Simulation summary

formula	symmetry	method	remark	B/G	longitudinal sound velocity vL [km/s]	transverse speed of sound [km/s]	mean sound velocity vm [km/s]	TD [K]	κph,min [W/(m·K)]
La2TaPt3Si4	P-4m2	r2SCAN meta-GGA	metallic, and in good metals electrons carry most of the heat	2.40	4.74	2.45	2.75	308	0.76
Zr2NbMoC4	R3m	r2SCAN meta-GGA	metallic, and in good metals electrons carry most of the heat	1.47	8.48	5.07	5.61	732	2.0
Nb₂Fe₃Co	P6₃/mmc, #194	r2SCAN meta-GGA	metallic, and in good metals electrons carry most of the heat	1.99	5.63	3.09	3.45	430	1.2
Ba₂Ca₃Bi₄	P2₁/c, #14	r²SCAN+rVV10	-	1.50	3.13	1.86	2.06	186	0.35
Co₃Ni₂Pt₃	Immm, #71	r2SCAN meta-GGA	metallic, and in good metals electrons carry most of the heat	2.27	4.88	2.57	2.87	366	1.0
BiScO₃	Pnma, #62	r2SCAN meta-GGA	-	2.10	5.84	3.15	3.52	445	1.2
Zr₂IrPt	Amm2, #38	r2SCAN meta-GGA	metallic, and in good metals electrons carry most of the heat	3.89	4.38	1.92	2.16	243	0.65
ScCoIrSn	F4̄3m, #216	r2SCAN meta-GGA	metallic, and in good metals electrons carry most of the heat	2.14	4.94	2.65	2.96	349	0.90